According to r2SCAN+rVV10, AmCl6Fr2Na [Fm-3m, #225] has a closest Am–Cl contact distance of 2.69 angstrom, a closest Na–Cl contact distance of 2.72 angstrom and a closest Fr–Cl contact distance of 3.82 angstrom.

At the r2SCAN level, V6PtGe [Pm-3] shows a distance between nearest vanadium atoms of 2.38 angstrom, a closest V–Ge contact distance of 2.67 angstrom and a closest V–Pt contact distance of 2.67 angstrom.

At the r2SCAN level, Cu2HfSeTe2 [C2/m, #12] shows a closest Cu–Se contact distance of 2.45 angstrom, a closest Hf–Se contact distance of 2.52 angstrom and a closest Cu–Te contact distance of 2.58 angstrom.

At the r2SCAN+U level, Mn2O12Tb5 [C2/m, #12] shows a closest Mn–O contact distance of 1.87 angstrom and a closest Tb–O contact distance of 2.29 angstrom.

According to r2SCAN+rVV10, C17H15ClO2 [P21] has a closest C–H contact distance of 1.08 angstrom, a closest C–O contact distance of 1.23 angstrom, a distance between nearest carbon atoms of 1.35 angstrom and a closest C–Cl contact distance of 1.74 angstrom.

According to r2SCAN, Ba2Mg3Sn4 [C2/m, #12] has a closest Mg–Sn contact distance of 2.90 angstrom, a distance between nearest tin atoms of 2.90 angstrom and a closest Ba–Sn contact distance of 3.58 angstrom.

At the r2SCAN+U level, Al2Li3O6V [C2/m, #12] shows a closest Al–O contact distance of 1.92 angstrom, a closest V–O contact distance of 2.01 angstrom and a closest Li–O contact distance of 2.05 angstrom.

At the r2SCAN+rVV10 level, Co2NiSe6 [C2/m, #12] shows a closest Co–Se contact distance of 2.35 angstrom and a closest Ni–Se contact distance of 2.36 angstrom.

At the r2SCAN level, Nb2Ta9 [C2/m, #12] shows a closest Ta–Nb contact distance of 2.83 angstrom and a distance between nearest tantalum atoms of 2.85 angstrom.

According to r2SCAN, LiNiU2S5 [Cmc21] has a closest Ni–S contact distance of 2.18 angstrom, a closest Li–S contact distance of 2.50 angstrom and a closest U–S contact distance of 2.78 angstrom.

At the r2SCAN+rVV10 level, BrErO [P4/nmm, #129] shows a closest Er–O contact distance of 2.19 angstrom and a closest Er–Br contact distance of 3.13 angstrom.

At the r2SCAN level, Ni3Zn2 [R-3m, #166] shows a closest Ni–Zn contact distance of 2.44 angstrom.

According to r2SCAN, AcLiO8Tl4 [R3m, #160] has a closest Li–O contact distance of 1.97 angstrom, a closest Tl–O contact distance of 2.13 angstrom and a closest Ac–O contact distance of 2.36 angstrom.

According to r2SCAN+rVV10, FrMnTe3Y [Cmcm, #63] has a closest Mn–Te contact distance of 2.69 angstrom, a closest Y–Te contact distance of 3.09 angstrom and a closest Fr–Te contact distance of 3.88 angstrom.

According to r2SCAN+U, Br5RbU [C2/c, #15] has a closest U–Br contact distance of 2.72 angstrom and a closest Rb–Br contact distance of 3.46 angstrom.

At the r2SCAN level, AmLaO4 [R-3m, #166] shows a closest Am–O contact distance of 2.14 angstrom and a closest La–O contact distance of 2.47 angstrom.

At the r2SCAN level, Li5O5Tc [C2/m, #12] shows a closest Li–O contact distance of 1.93 angstrom and a closest Tc–O contact distance of 1.94 angstrom.

At the r2SCAN level, LiSe4TiU [Imma, #74] shows a closest Li–Se contact distance of 2.54 angstrom, a closest Ti–Se contact distance of 2.64 angstrom and a closest U–Se contact distance of 2.83 angstrom.

According to r2SCAN+rVV10, Cl6FrRu [R-3m, #166] has a closest Ru–Cl contact distance of 2.30 angstrom and a closest Fr–Cl contact distance of 3.78 angstrom.

At the r2SCAN+rVV10 level, CeCs2Se4Sn [P2/m, #10] shows a closest Ce–Se contact distance of 2.84 angstrom, a closest Sn–Se contact distance of 2.99 angstrom and a closest Cs–Se contact distance of 3.54 angstrom.

At the r2SCAN level, CoFe3Nb2 [P63/mmc, #194] shows a distance between nearest iron atoms of 2.42 angstrom, a closest Fe–Co contact distance of 2.43 angstrom and a closest Nb–Fe contact distance of 2.79 angstrom.

At the r2SCAN level, NiPt3Zn2 [P4/mmm] shows a closest Ni–Pt contact distance of 2.59 angstrom and a closest Pt–Zn contact distance of 2.62 angstrom.

At the r2SCAN+U+rVV10 level, WICl3 [C2/c] shows a closest W–Cl contact distance of 2.32 angstrom and a closest W–I contact distance of 2.78 angstrom.

According to r2SCAN, Ba2Ga7Ir [P-4m2, #115] has a distance between nearest gallium atoms of 2.56 angstrom, a closest Ir–Ga contact distance of 2.56 angstrom and a closest Ba–Ir contact distance of 3.44 angstrom.

At the r2SCAN+rVV10 level, Rb2Se2 [P-62m, #189] shows a distance between nearest selenium atoms of 2.40 angstrom and a closest Rb–Se contact distance of 3.41 angstrom.

According to r2SCAN, Cu2ZrTeS2 [C2/m] has a closest Cu–S contact distance of 2.31 angstrom, a closest Zr–S contact distance of 2.42 angstrom and a closest Cu–Te contact distance of 2.56 angstrom.

According to r2SCAN+rVV10, bismuth sulfobromide [Pnma, #62] has a closest Bi–S contact distance of 2.66 angstrom and a closest Bi–Br contact distance of 3.03 angstrom.

At the r2SCAN level, CuF6Zn2 [P42/mnm, #136] shows a closest Cu–F contact distance of 1.92 angstrom and a closest Zn–F contact distance of 1.96 angstrom.

According to r2SCAN, Ag6AuMg5 [Immm, #71] has a closest Mg–Ag contact distance of 2.79 angstrom and a closest Ag–Au contact distance of 2.89 angstrom.

According to r2SCAN, SrNiSi2 [Cmcm] has a closest Ni–Si contact distance of 2.32 angstrom and a closest Sr–Si contact distance of 3.14 angstrom.

At the r2SCAN+U+rVV10 level, Br8Mg3V [R-3m, #166] shows a closest V–Br contact distance of 2.65 angstrom and a closest Mg–Br contact distance of 2.67 angstrom.

At the r2SCAN+rVV10 level, Ca2InBr5 [Cmcm] shows a closest Ca–Br contact distance of 2.83 angstrom and a closest In–Br contact distance of 3.05 angstrom.